DFT results

When Ni6MoW in #123 is calculated with r2SCAN, the volumetric mass density is 11.33 g/cm3, the energy above the convex hull of competing phases is 28 meV atom⁻¹, the cohesive energy is 5.22 eV/atom and the DOS at the Fermi level is 0.72 per eV per atom.

We ran PBEsol on CaCu2Ga in R-3m and found that its E_form is -0.3 eV/atom.

We ran r2SCAN on Cu4Zr3Si6 in #139 and found that its E_form is -0.5 eV/atom.

When Cr2S3 in #62 is calculated with r2SCAN+rVV10, the net magnetization is 0.0 μ_B/atom.